Compound & Symmetry & Method & Result \\
\hline
ordered ScHf$_{0.5}$Zr$_2$Ti$_{0.5}$ & P4/mmm & r2SCAN & mean net atomic charge of Sc from Bader analysis 1.16 e; mean net atomic charge of Hf from Bader analysis -0.87 e; mean net atomic charge of Zr from Bader analysis -0.28 e; mean net atomic charge of Ti from Bader analysis -0.33 e \\
Pd3BiP & Pnma & r2SCAN & formation energy per atom -0.36 eV/atom \\
cesium palladium antimonide Cs$_2$PdSb$_2$ & Cmcm & r2SCAN+rVV10 & Sb 5p orbital occupancy per atom 3.8; mean energy of the filled antimony 5p states measured from the valence band edge -1.65 eV \\
Pd-Zn-Al compound Pd$_6$ZnAl$_5$ & Immm & r2SCAN & CIELAB lightness 84; CIELAB a* (+ red, − green) 8; CIELAB b* 53; CIELAB chroma C* 54 \\
calcium platinum indium germanide Ca$_2$Pt$_2$In$_3$Ge & Cm & r2SCAN & stiffness coefficient c$_{11}$ 118 GPa; stiffness coefficient c$_{12}$ 48.3 GPa; stiffness coefficient c$_{13}$ 47.4 GPa; stiffness coefficient c$_{22}$ 147 GPa; stiffness coefficient c$_{23}$ 75.6 GPa; stiffness coefficient c$_{33}$ 107 GPa \\
Ti-V-W compound TiVW$_2$ & Immm & r2SCAN & magnitude of e²qQ/h at the V site 4.36 MHz; highest V NQR frequency 0.880 MHz; tungsten electric field gradient (V$_{zz}$) 14.6 ×10²¹ V/m²; η$_Q$(W) 0.61 \\
strontium calcium iridium oxide SrCa$_3$IrO$_6$ & C2 & r2SCAN & energy separation to the next valence band of the same spin 0.00 eV \\
sodium cobalt chloride Na$_6$CoCl$_8$ & R$\bar{3}$m & r2SCAN+U & energy above the convex hull 2 meV per atom; density 2.32 g/cm3 \\